First-principles data

Within r2SCAN, tetragonal CuGa2AsSe2 (space group I-4m2) is found to have a volumetric mass density of 5.45 g/cc, an energy above the convex hull of competing phases of 12 meV/atom and a cohesive energy E_c of 3.43 eV/atom.
BiGeTe3 (space group R-3) was studied in r²SCAN+D4, where its volume per atom equals 34 Å3/atom.
Within r²SCAN+rVV10, a (0001)-oriented surface of trigonal NaRhSe2 (space group P-3m1) is found to have a γ_surf of 0.7 J/m².
Within the study of adsorption in HSE06+D4 (starting from r²SCAN's structures), a (100)-oriented surface of mullite-type Bi2Fe4O9 is found to have an energy change on hydrogen adsorption using the HSE06 hybrid functional with Grimme's D4 dispersion of -0.86 eV.
Within r2SCAN, hexagonal Ti13In3 (space group P-6m2) is found to have a ΔE_f of -0.1 eV/atom.
Within r2SCAN, the (103) surface of LaNiCuSi2 (space group I-4m2) (no spin) is found to have a γ_surf of 1.2 J/m².
The (110) surface of Y2CdIn (space group Fm-3m) was studied in r2SCAN, where its γ_surf equals 1.0 J/m².
Within r2SCAN, Ag24S8ClF7 (space group R3) is found to have a volume per atom of 19 Å3/atom.
Within r²SCANh, beta-VTeO4 (space group P21/c) (remark: the magnetic order is undecided) is found to have a largest atom-resolved magnetic moment of 0.70 μ_B, a saturation magnetization of 0.14 T and an energy by which FM order is favored over the best competing order of 0.0 meV per magnetic atom.
Within r²SCAN+rVV10, MnGaGe (space group P4/nmm) is found to have a calculated band gap of 0.0 eV.
Within r2SCAN, the (11-1) surface of Hf2ZrN (space group C2/c) is found to have a γ_surf of 2.1 J/m².
Within r2SCAN, the (21-30) surface of ThHg3 (space group P63/mmc) is found to have an E_vac − E_F of 4.1 eV.